Simulation summary

Crystal, Space group, System, Method, Remark, Formation energy [eV per atom]
calcium iridate, R-3, -, optB88-vdW, doubtful: it includes the strain energy of another functional's geometry, -1.9
Ag4Cu, P4/nmm, -, r²SCAN+D3(BJ), -, 0.1
YZr2N3, P-3m1, -, PET-MAD-S 1.6 (machine-learned potential), -, -2.0
NaCd2InS4, I-42m, -, GGA-PBEsol, -, -0.7
SrZn2P2, I4/mmm, -, r²SCAN, -, -0.7
Ba4Mg5La, P4/mmm, -, SOGGA, doubtful: it includes the strain energy of another functional's geometry, 0.0
PoSbBr, P3m1, "sheet, 1 layer", DFT-LDA, -, -0.4
IrPdSi2, Pmc21, -, r²SCAN, -, -0.7
ordered PbSe0.8Te0.2, I4/mmm, -, BEEF-vdW, doubtful: it includes the strain energy of another functional's geometry, -0.5
Co10Ni5Pt, Immm, -, GGA-PBEsol, -, 0.0
PdNiSn, P-62m, -, MACE-MPA-0 (machine-learned potential), -, -0.3
Sr2ZrMnO6, Fm-3m, -, r²SCAN, not the ground state, -3.1
BaMnRhAsP, C2221, -, PET-OMat-S (machine-learned potential), -, -0.8
NaRhS2, P-3m1, -, DFT-LDA, doubtful: it includes the strain energy of another functional's geometry, -0.9
BaPbCr2O8, I-4, -, r²SCAN, -, -2.1
Ti5V3Cr16, P-43m, -, MACE-MPA-0 (machine-learned potential), -, -0.1
Pt8Ga, I4/mmm, -, HSE, doubtful: it includes the strain energy of another functional's geometry, -0.3
InSb3STe5, Cm, -, DFT-LDA, doubtful: it includes the strain energy of another functional's geometry, -0.2
Au2HgSiSTe2Se, Cm, -, GGA-PBEsol, -, -0.1
Hf4CuZn, P4/mcc, -, PET-OMat-S (machine-learned potential), -, -0.1
Ag2SbTe2Se, Cmc21, -, r²SCAN-L, doubtful: it includes the strain energy of another functional's geometry, -0.1
Ga4As3Bi, P-43m, -, SG4, -, -0.1
Ti6CuAl2, P-62m, -, r²SCAN, -, -0.2
NbMoN2, P6_3/mmc, -, HSE, doubtful: it includes the strain energy of another functional's geometry, -0.9